First-principles data

We ran r²SCAN on SrGa2As2O7 (R32) and found that its u_rms of Sr along c at 298 K is 0.100 angstrom, its u_rms of Sr perpendicular to c at 298 K is 0.107 angstrom, its u_rms of Ga along c at 298 K is 0.106 angstrom, its u_rms of Ga perpendicular to c at 298 K is 0.090 angstrom, its u_rms of As along c at 298 K is 0.104 angstrom and its u_rms of As perpendicular to c at 298 K is 0.096 angstrom.
When Bi2GeTe4(0001) grown on PbTi3O7(001) is calculated with r²SCAN+rVV10 with HSE06 band edges (remark: this method missed its lab check), the conduction-band edge of the film above that of the substrate is -1.35 eV.
We ran r²SCAN with spin–orbit coupling on Fe2NiIr6 intermetallic (P4_2/mnm) and found that its local orbital moment on Ni for spin quantisation along the c axis is 0.009 μ_B and its Ni orbital magnetic moment (spin quantization axis along [110]) is 0.017 μ_B.
When FeAl2 intermetallic (Fddd) is calculated with r²SCAN, the distance to the convex hull is 31 meV/atom.
We ran r²SCAN with spin–orbit coupling on the lanthanum tantalum vanadium germanide LaTaVGe2 (I-4m2) and found that its Ta orbital magnetic moment (spin quantization axis along [110]) is -0.034 μ_B.
When holes in Ba2ZrTaS6 (P21/c) is calculated with HSE06 with spin–orbit coupling, the thermoelectric power at room temperature and a carrier density of 1e+20 cm⁻³ is -9 μV K⁻¹.
We ran r²SCAN on the Mössbauer hyperfine parameters of 197Au in nickel palladium gold selenide Ni3Pd2AuSe8 (R3m) and found that its Mössbauer quadrupole splitting of gold is -0.92 mm/s, its electric field gradient V_zz at Au is -8.63 ×10²¹ V/m² and its EFG asymmetry parameter η at the Au site is 0.00.
When the calcium lanthanum manganese oxide CaLa7Mn8O24 (P4/mmm) is calculated with r²SCAN+U, the net spin moment is 0.78 Bohr magnetons per atom.
When I-42d MgGeP2(001) on P-4m2 AlInP2(001) [zincblende (100)], fit 2 is calculated with r²SCAN+rVV10 with dielectric-dependent hybrid r²SCAN band edges (remark: not checked against measurements), the conduction-band edge of the film above that of the substrate is -0.11 eV.
We ran r²SCAN on IrPtP (P21/c) and found that its electric field gradient V_zz at Ir is 9.23 ×10²¹ V/m², its EFG asymmetry parameter η at the Ir site is 0.91, its magnitude of the Ir quadrupole coupling constant is 182 MHz and its position of the highest-frequency peak in the iridium NQR spectrum is 103 MHz.
When Al4CdAs4Se (R3m) is calculated with r²SCAN, the rms atomic displacement of cadmium per Cartesian direction at 0 K is 0.046 angstrom, the rms atomic displacement of aluminum per Cartesian direction at 0 K is 0.052 angstrom, the rms atomic displacement of arsenic per Cartesian direction at 0 K is 0.042 angstrom and the rms atomic displacement of selenium per Cartesian direction at 0 K is 0.044 angstrom.
We ran r²SCAN with spin–orbit coupling on the strontium cobalt silicide SrCo2Si (P6_3/mmc) and found that its local orbital moment on Si for spin quantisation along the c axis is 0.003 μ_B and its m_L(Si) with spins along the a direction is 0.001 μ_B.
When the Mössbauer hyperfine parameters of 193Ir in Ba4Ir2Ga3 intermetallic (C2/m) is calculated with r²SCAN, the isomeric shift of iridium referred to Ir metal is 0.56 mm/s, the Mössbauer quadrupole splitting of iridium is 4.25 mm/s, the electric field gradient V_zz at Ir is 26.5 ×10²¹ V/m² and the EFG asymmetry parameter η at the Ir site is 0.51.
When the Mössbauer hyperfine parameters of 197Au in ZrAg2Au intermetallic (I-4m2) is calculated with r²SCAN, the Mössbauer quadrupole splitting of gold is -1.08 mm/s, the electric field gradient V_zz at Au is -10.2 ×10²¹ V/m² and the EFG asymmetry parameter η at the Au site is 0.00.
When TiVCu4Al2 intermetallic (P4/mmm) is calculated with r²SCAN with spin–orbit coupling, the magnetocrystalline anisotropy K is 0.0022 MJ/m³ and the MAE is 0.0015 meV per magnetic atom.
When Cs2AgHgCl6 (I4/mmm) is calculated with r²SCAN+rVV10, the electric field gradient V_zz at Hg is -33.2 ×10²¹ V/m², the EFG asymmetry parameter η at the Hg site is 0.01, the magnitude of the Hg quadrupole coupling constant is 311 MHz and the position of the highest-frequency peak in the mercury NQR spectrum is 155 MHz.